DFT (r2SCAN) run on cubic Au₃Ho₃Sb₄ (space group I4̄3d) finished: distance between the nearest gold and antimony atoms = 2.77 angstrom, distance between the nearest holmium and gold atoms = 3.02 angstrom
r2SCAN+rVV10 run on Sr2RhBiN (space group P4/mmm) finished: avg. Bader vol. (Sr) = 19.2 Å³, avg. Bader vol. (Rh) = 25.6 Å³, avg. Bader vol. (Bi) = 43.0 Å³, avg. Bader vol. (N) = 14.3 Å³
DFT (r2SCAN) run on tetragonal TaIrRhO₆ (space group P4₂nm) finished: B/G ratio = 2.82, longitudinal wave velocity = 6.41 km s⁻¹, S-wave velocity VS = 3.14 km s⁻¹, mean acoustic wave velocity = 3.53 km s⁻¹, characteristic Debye temperature Θ = 472 K, κph,min = 1.4 W m-1 K-1
r2SCAN+rVV10 shifted to the HSE06 gap run on triclinic C₁₆H₁₃NO₂ (space group P1̄) finished: photon energy at which the direct absorption coefficient reaches 1 μm⁻¹ = 4.55 eV, calculated offset of the absorption onset above the band gap = 0.17 eV, photon energy at which the direct absorption coefficient reaches 10 μm⁻¹ = 4.65 eV, optical absorption coefficient for vertical transitions at a wavelength of 589 nm = 0.00 per μm, ideal PCE at 0.5 μm absorber thickness (direct transitions only) = 0.0 %
hybrid DFT (HSE06) run on monoclinic UPm₂Tl₂S₆ (space group C2/m) (remark: 4f levels left out) finished: calculated smallest direct gap = 2.52 eV
DFT (r2SCAN) run on Ruddlesden-Popper Sr2HfO4 (space group I4/mmm) finished: main component Vzz of the EFG tensor at Sr = -7.21 ×10²¹ V/m², Sr quadrupolar asymmetry parameter ηQ = 0.00, magnitude of CQ(Sr) = 53.1 MHz, frequency of the uppermost Sr NQR line = 8.86 MHz, main component Vzz of the EFG tensor at Hf = 3.07 ×10²¹ V/m², Hf quadrupolar asymmetry parameter ηQ = 0.00
r2SCAN+U run on tetragonal Cu₃Ra₂O₄Br₂ (space group I4/mmm) finished: O local moment = 0.08 μ_B
DFT (r2SCAN) run on monoclinic WLaO₄Br (space group C2/m) finished: avg. Bader charge (La) = 2.25 e, avg. Bader charge (W) = 2.98 e, avg. Bader charge (O) = -1.13 e, avg. Bader charge (Br) = -0.70 e
DFT (r2SCAN) run on monoclinic Sr₂IF₃ (space group C2/m) finished: hole effective mass along b = 0.51 m0, hole effective mass along a = 1.6 m0
r2SCAN+U run on monoclinic MnFrHP₃O₁₀ (space group C2) finished: magnetic moment per atom = 0.00 μB per atom
r2SCAN shifted to the HSE06 gap run on hexagonal BiCaKF₆ (space group P6̄) finished: index of refraction at 589 nm for light polarized perpendicular to the c-axis = 1.66, index of refraction along c at a wavelength of 589 nm = 1.68
DFT (r2SCAN) run on rhombohedral Mo₃N₂ (space group R3̄c) finished: N_4d(EF) of Mo in states/(eV·Mo atom) = 0.92, N_2p(EF) of N in states/(eV·N atom) = 0.096